Calculated properties

Task: estimate the DFT (PBEsol) result for CoNiZnSn in F-43m, no. 216.
Answer: Poisson's ratio (Voigt–Reuss–Hill average) 0.416

Task: estimate the DFT (PBEsol) result for HfAg3S4 in P-43m.
Answer: Poisson's ratio (Voigt–Reuss–Hill average) 0.334, polycrystalline longitudinal elastic wave velocity v_l 2.906 km/s, speed of sound (shear waves, polycrystal) 1.450 km/s and θ_D^el 161.5 K

Q: What does DFT (PBEsol) give for GdLuCo2Si2 in Imma, no. 74?
A: The Poisson's ratio (Voigt–Reuss–Hill average) is 0.262, the polycrystalline longitudinal elastic wave velocity v_l is 4.644 km/s, the speed of sound (shear waves, polycrystal) is 2.639 km/s and the θ_D^el is 343.5 K.

Task: estimate the DFT (PBEsol) result for Ra2LaFeO6 in Fm-3m, no. 225 (remark: not the ground state).
Answer: Poisson's ratio (Voigt–Reuss–Hill average) 0.302, polycrystalline longitudinal elastic wave velocity v_l 5.121 km/s, speed of sound (shear waves, polycrystal) 2.726 km/s and θ_D^el 368.9 K

Task: estimate the DFT (PBEsol) result for Sr3AlO in Pm-3m, no. 221.
Answer: Poisson's ratio (Voigt–Reuss–Hill average) 0.306, polycrystalline longitudinal elastic wave velocity v_l 4.244 km/s, speed of sound (shear waves, polycrystal) 2.244 km/s and θ_D^el 250.0 K

Task: estimate the DFT (PBEsol) result for CsNa2As in Fm-3m (remark: doubtful: two programs disagree under PBEsol).
Answer: Poisson's ratio (Voigt–Reuss–Hill average) 0.411

Task: estimate the hybrid DFT (HSE06) result for MgZnGe in F-43m.
Answer: Poisson's ratio (Voigt–Reuss–Hill average) 0.299, polycrystalline longitudinal elastic wave velocity v_l 4.555 km/s, speed of sound (shear waves, polycrystal) 2.439 km/s and θ_D^el 304.5 K

Q: What does DFT (PBEsol) give for CoCu2Al in Pmmm, no. 47?
A: The Poisson's ratio (Voigt–Reuss–Hill average) is 0.303, the polycrystalline longitudinal elastic wave velocity v_l is 6.081 km/s, the speed of sound (shear waves, polycrystal) is 3.235 km/s and the θ_D^el is 478.1 K.